Computed values

When a (010) slab of PtGe2 (#58) (d_slab = 12.4 Å) is calculated with GGA-PBEsol, the E_vac − EF is 4.62 eV. When a (11-20) slab of PtCoO2 delafossite (d_slab = 4.3 Å) is calculated with rev-vdW-DF2, the N(E) within ~0.2 eV of EF is 0.880 states/eV per atom.